free-standing (011) slab of monoclinic (P21/c) ZrO₂ with 8 cation layers, adsorbate density 1 HF/38 Å² on each face
functional: r2SCAN+rVV10
remark: not checked against measurements
average bond distance of surface fluorine coordinated by 1 cation: 1.93 Å
average atoms-in-molecules (AIM) charge per surface F atom bonded to 1 cation: -0.72 e
mean d(M–O_3c) at the surface: 2.11 Å
average net atomic charge (Bader) of surface oxygen with 3 cation neighbors: -1.32 e
average metal–OH bond length of surface μ_2-OH: 2.19 Å
mean QTAIM charge of surface OH with 2 nearest-neighbour cations: -0.68 e

a free-standing (111) film of 5 cation layers cut from polar orthorhombic (Pca21) Hf0.5Zr0.5O2, polar axis c, Hf and Zr in alternate planes, with 1 × (F⁻ added on the positive face and O replaced by F on the negative face) per 45 Å² cell
functional: r2SCAN+rVV10
remark: not checked against measurements
mean bond length of F bound to 1 cation (at the polarization's positive face): 1.97 Å
mean Bader charge of F bound to 1 cation (at the polarization's positive face): -0.74 e
mean bond length of oxygen with 2 cation neighbours on the positively polarised face: 1.99 Å
mean Bader partial charge on oxygen atoms bridging 2 cations at the face toward which the polarization points: -1.24 e
mean bond length of oxygen with 3 cation neighbours on the positively polarised face: 2.17 Å
mean Bader partial charge on oxygen atoms bridging 3 cations at the face toward which the polarization points: -1.33 e

a free-standing (111) film of 5 cation layers cut from polar orthorhombic (Pca21) HfO2, polar axis c, 1×2 cell, with 1 × (F⁻ added on the positive face and O replaced by F on the negative face) per 90 Å² cell
functional: r2SCAN+rVV10
remark: not checked against measurements
mean bond length of F bound to 1 cation (at the polarization's positive face): 1.93 Å
mean Bader charge of F bound to 1 cation (at the polarization's positive face): -0.72 e
mean bond length of oxygen with 2 cation neighbours on the positively polarised face: 2.02 Å
mean Bader partial charge on oxygen atoms bridging 2 cations at the face toward which the polarization points: -1.28 e
mean bond length of oxygen with 3 cation neighbours on the positively polarised face: 2.15 Å
mean Bader partial charge on oxygen atoms bridging 3 cations at the face toward which the polarization points: -1.34 e

a free-standing (001) film of 6 cation layers cut from anatase (I41/amd) TiO2, 2×2 cell, with 1 × (O replaced by 2 F) on each face per 57 Å² cell
functional: r2SCAN+rVV10
remark: not checked against measurements
average bond distance of surface fluorine coordinated by 1 cation: 1.77 Å
average atoms-in-molecules (AIM) charge per surface F atom bonded to 1 cation: -0.61 e
mean d(M–F_2c) at the surface: 2.07 Å
average net atomic charge (Bader) of surface fluorine with 2 cation neighbors: -0.73 e
mean d(M–O_2c) at the surface: 1.91 Å
average net atomic charge (Bader) of surface oxygen with 2 cation neighbors: -1.09 e